DFT results

ScPt6Zn in P4/mmm by WC (remark: doubtful: it includes the strain energy of another functional's geometry) → E_f -0.7 eV atom⁻¹
Sn2HfSiO8 in Imm2 by r²SCAN → E_f -2.5 eV atom⁻¹
Br4ICl3 in Imm2 by PET-OMAD-S+D3(BJ) (machine-learned potential) → E_f -0.4 eV atom⁻¹
Ba6MgZnS8 (barium magnesium zinc sulfide) in R32 by MACE-MPA-0 (machine-learned potential) → E_f -1.8 eV atom⁻¹
NbAl in Cmmm by HSE (remark: doubtful: it includes the strain energy of another functional's geometry) → E_f -0.4 eV atom⁻¹
Cs2CdS2 (cesium cadmium sulfide) in Ibam by rev-vdW-DF2 → E_f -1.1 eV atom⁻¹
intermetallic PdNi2Al3 in P4/mmm by r²SCAN → E_f -0.7 eV atom⁻¹
RbNa2CuS2 in I4/mmm by HSE → E_f -1.0 eV atom⁻¹
ZrSn2S6 (zirconium tin sulfide) in R-3 by LDA (remark: doubtful: it includes the strain energy of another functional's geometry) → E_f -0.8 eV atom⁻¹
NaICl6 in R-3 by r²SCAN → E_f -0.7 eV atom⁻¹
Cu2HgSiSe4 in I-42m by GAM → E_f -0.2 eV atom⁻¹
Ba2OsH6 (barium osmium hydride) in Fm-3m by PET-OMat-S (machine-learned potential) → E_f -0.5 eV atom⁻¹
InGa5PAs5 in P3m1 by r²SCAN → E_f -0.4 eV atom⁻¹
SrCd3O4 (strontium cadmium oxide) in Pm-3m by MACE-MPA-0 (machine-learned potential) → E_f -1.6 eV atom⁻¹
TaTi3C4 (tantalum titanium carbide) in Pm-3m by r²SCAN-L → E_f -1.0 eV atom⁻¹
SbInO3 in R3c by BEEF-vdW → E_f -1.4 eV atom⁻¹
intermetallic LaPdAuAg in R3m by SevenNet-l3i5 (machine-learned potential) → E_f -0.6 eV atom⁻¹
intermetallic ScV2Al4 in I4/mmm by HSE → E_f -0.4 eV atom⁻¹
VReS3Se in P3m1 by r²SCAN (remark: doubtful: it includes the strain energy of another functional's geometry) → E_f -0.6 eV atom⁻¹
Ag2AsOF5 in Imm2 by r²SCAN+D3(BJ) (remark: doubtful: it includes the strain energy of another functional's geometry) → E_f -1.6 eV atom⁻¹
Mg2Cd5Te7 (magnesium cadmium telluride) in R3m by vdW-DF-cx (remark: doubtful: it includes the strain energy of another functional's geometry) → E_f -0.5 eV atom⁻¹
AgRhSe2 (silver rhodium selenide) in R-3m by TM → E_f -0.2 eV atom⁻¹
Zr2OS in P6_3/mmc by r²SCAN → E_f -2.1 eV atom⁻¹
TiWSSe3 in P3m1 by r²SCAN+rVV10 → E_f -1.0 eV atom⁻¹